DFT results

Formula  System  Theory  Remark  Quadrupole coupling C_Q of ¹⁷O [MHz]
InGaZnO4 (amorphous, low density, 4.75 g/cm³)  O atom (bonded to 1 In, 1 Ga and 1 Zn at 1.83 to 2.09 Å), quenched structure 8, no defects  LAK on r2SCAN geometries  such values missed their lab check; a learned potential made the glass  -3.17